Q: What does r²SCAN+D3(BJ)-ATM give for P substituting for S (next to 1 Mo and 2 Ti) in TiMo2S3Se3 [Cm] (1 in 9)?
A: The substitution energy is 1.91 eV.

Q: What does DFT-r2SCAN give for gold at the tungsten position in alpha-WO3 [P4/nmm] (1-in-8 replacement) (remark: doubtful: two programs disagree under PBEsol)?
A: The substitution energy is 12.97 eV.

Task: estimate the DFT-PBEsol result for P substituting for O (4-fold site) in orthorhombic LaScO3 [Pnma] (1 in 24).
Answer: substitution energy 7.64 eV

Task: estimate the DFT (LDA) result for Se substituting for P (site 3 of 3) in La2Ni4GeP3 [Cmm2] (1 in 9) (remark: doubtful: it includes the strain energy of another functional's geometry).
Answer: substitution energy 0.56 eV

Task: estimate the DFT-r2SCAN result for Pt substituting for Ni in TiNiSb [F-43m] (1 in 8).
Answer: substitution energy -0.45 eV

Q: What does MACE-MPA-0 (machine-learned potential) give for V substituting for Co in CoPt3 [Pm-3m] (1 in 8)?
A: The substitution energy is -1.75 eV.

Task: estimate the PET-OMat-S+D3(BJ) (machine-learned potential) result for Sb substituting for Sn (next to 6 S) in Sn2S3Se [P3m1] (1 in 8).
Answer: substitution energy 1.00 eV

Q: What does DFT (LDA) give for hafnium at the titanium position (site 1 of 2) in Ni3Ti-type Pd3Ti (1-in-12 replacement) (remark: doubtful: it includes the strain energy of another functional's geometry)?
A: The substitution energy is -0.82 eV.

Task: estimate the PET-MAD-S 1.6 (machine-learned potential) result for yttrium at the lanthanum position (site 2 of 2) in La6P5S [C2/m] (1-in-18 replacement).
Answer: substitution energy 0.14 eV

Q: What does DFT (LDA) give for gallium at the zinc position in ZnHg2CdS4 [I-42m] (1-in-4 replacement) (remark: doubtful: it includes the strain energy of another functional's geometry)?
A: The substitution energy is 0.67 eV.

Q: What does OFR2 give for phosphorus at the tellurium position (next to 3 Pd) in PdHfTe4 [P-3m1] (1-in-16 replacement) (remark: doubtful: it includes the strain energy of another functional's geometry)?
A: The substitution energy is 0.69 eV.

Q: What does DFT-PBEsol give for antimony at the tin position (next to 4 Hf, 4 Nb and 1 Zr) in Sn2Nb2ZrHf [I4mm] (1-in-10 replacement)?
A: The substitution energy is -0.45 eV.

Q: What does r²SCAN+SOC give for Zn substituting for Au in Ca3Pd8Au [R3m] (1 in 4) (remark: doubtful: it includes the strain energy of another functional's geometry)?
A: The substitution energy is -0.04 eV.

Q: What does MACE-MPA-0 (machine-learned potential) give for bismuth at the rhodium position in Rh3V [Pm-3m] (1-in-24 replacement)?
A: The substitution energy is 1.72 eV.

Task: estimate the DFT-r2SCAN result for iron at the titanium position in Cr3Si-type PtTi3 (1-in-24 replacement) (remark: doubtful: the cells may be in different spin or electronic states, so their differences needn't come from the stated change).
Answer: substitution energy 0.16 eV

Task: estimate the DFT-r2SCAN result for silicon at the gallium position (site 5 of 7) in Ga7As3Sb4 [Cm] (1-in-21 replacement) (remark: doubtful).
Answer: substitution energy 1.29 eV

Task: estimate the DFT (LDA) result for nickel at the iridium position (4-fold site) in Sn2Ir2Ba [Cmme] (1-in-12 replacement) (remark: doubtful: it includes the strain energy of another functional's geometry).
Answer: substitution energy 0.26 eV

Task: estimate the PET-OMat-S (machine-learned potential) result for Ru substituting for Mg in chalcopyrite MgSiP2 [I-42d] (1 in 10).
Answer: substitution energy 2.11 eV

Q: What does r²SCAN+D4+SOC give for lithium at the silver position in CuAg2SbSe4 [I-42m] (1-in-8 replacement) (remark: doubtful: it includes the strain energy of another functional's geometry)?
A: The substitution energy is -1.99 eV.

Q: What does PET-OMAD-S (machine-learned potential) give for molybdenum at the tantalum position in Ta2N [P-31m] (1-in-18 replacement)?
A: The substitution energy is 0.81 eV.

Task: estimate the DFT-HSE06 result for Ru substituting for Ge in half-Heusler TiPtGe [F-43m] (1 in 8) (remark: doubtful: it includes the strain energy of another functional's geometry).
Answer: substitution energy 4.06 eV

Task: estimate the MACE-MPA-0 (machine-learned potential) result for Sc substituting for Pt (10-fold site) in Pt3Ge2 [Cmcm] (1 in 18).
Answer: substitution energy -1.14 eV

Task: estimate the DFT-HSE06 result for silver at the nickel position in Ni2MgSb [Fm-3m] (1-in-16 replacement).
Answer: substitution energy 1.11 eV

Task: estimate the PET-MAD-S 1.6 (machine-learned potential) result for tin at the gallium position in AlGaPdRu [F-43m] (1-in-8 replacement).
Answer: substitution energy 1.17 eV